At the r2SCAN meta-GGA level, Hf₂V₃Cu (space group R3̄m) shows a density ρ of 10.06 g/cc, an average distance from each atom to its closest neighbor of 2.670 angstrom, a lattice constant a of 5.017 angstrom, a lattice parameter c of 13.02 angstrom and an average Cu-site bond length (6 nearest neighbors) of 2.609 angstrom. At the r2SCAN+D3(BJ) level, C₅H₅ClIAs (space group P2₁/m) shows a density ρ of 2.317 g/cc, an average distance from each atom to its closest neighbor of 1.300 angstrom, a lattice constant a of 7.442 angstrom, a b lattice parameter of 6.592 angstrom, a lattice parameter c of 8.889 angstrom and an interaxial angle β in the conventional cell of 96.33 °.